DFT results

Q: What does r²SCAN give for TaTiHf₃NbSi₄ (Pm)?
A: The electronic DOS in a window of about ±0.4 eV centered on the Fermi energy is 0.479 states/eV per atom, the highest phonon frequency at q = 0 for the cell used in the calculation is 458.3 1/cm and the formation energy referenced to the P4/m phases of TaTiNb₄Si₄ and TaTiHf₄Si₄ is -2.697 meV atom⁻¹.

Q: What does r2SCAN+D3(BJ)-ATM give for Ca₃MgSc₂Ag₆ (I4mm)?
A: The electronic DOS in a window of about ±0.4 eV centered on the Fermi energy is 0.613 states/eV per atom and the formation energy referenced to the P4/mmm phases of Ca₂ScAg₃ and Mg₂ScAg₃ is 11.10 meV atom⁻¹.

Task: estimate the rSCAN result for HfSc₃Ga₄Sb₄ (I4mm).
Answer: electronic DOS in a window of about ±0.4 eV centered on the Fermi energy 0.405 states/eV per atom

Q: What does GGA-PBEsol give for In₃N₂P (P3m1)?
A: The electronic DOS in a window of about ±0.4 eV centered on the Fermi energy is 0.076 states/eV per atom.

Task: estimate the vdW-DF3-opt2 result for Y3Zn2In (P4/mmm).
Answer: electronic DOS in a window of about ±0.4 eV centered on the Fermi energy 0.785 states/eV per atom

Task: estimate the HSE result for TiTa₂Ge₆ (C222).
Answer: electronic DOS in a window of about ±0.4 eV centered on the Fermi energy 0.243 states/eV per atom

Task: estimate the r²SCAN result for MnNi₅Sn₂N₂ (I4/mmm).
Answer: electronic DOS in a window of about ±0.4 eV centered on the Fermi energy 0.440 states/eV per atom, spin polarisation in the vicinity of the Fermi level 15.97 %, highest phonon frequency at q = 0 for the cell used in the calculation 591.7 1/cm and highest spin magnetic moment among all atomic sites 2.967 μB

Q: What does r²SCAN give for Sc₂InP (C2/m)?
A: The electronic DOS in a window of about ±0.4 eV centered on the Fermi energy is 0.479 states/eV per atom and the highest phonon frequency at q = 0 for the cell used in the calculation is 357.0 1/cm.

Task: estimate the PBEsol+SOC result for Ti₂Al₃Ag₃ (Pm) (remark: doubtful: the cells may differ in a second way, such as a distortion that only some of them made, so their differences needn't come from the stated change).
Answer: electronic DOS in a window of about ±0.4 eV centered on the Fermi energy 0.587 states/eV per atom

Task: estimate the GGA-PBEsol result for Ba₃Lu₂O₇ (I4/mmm).
Answer: electronic DOS in a window of about ±0.4 eV centered on the Fermi energy 0.856 states/eV per atom, shear modulus (VRH average) 53.25 GPa, E_Hill 136.4 GPa, second-order elastic constant C11 197.2 GPa, second-order elastic constant C12 49.81 GPa and second-order elastic constant C13 62.24 GPa

Task: estimate the r²SCAN result for Zn₃Pt₆CoNi₂ (C2/m) (constrained to the Mg₃Pt₆CoNi₂ lattice).
Answer: electronic DOS in a window of about ±0.4 eV centered on the Fermi energy 0.561 states/eV per atom, spin polarisation in the vicinity of the Fermi level -45.53 % and highest spin magnetic moment among all atomic sites 2.304 μB

Q: What does GGA-PBEsol give for ScCu₂Au₂Sn (Imm2)?
A: The electronic DOS in a window of about ±0.4 eV centered on the Fermi energy is 0.528 states/eV per atom and the highest phonon frequency at q = 0 for the cell used in the calculation is 271.5 1/cm.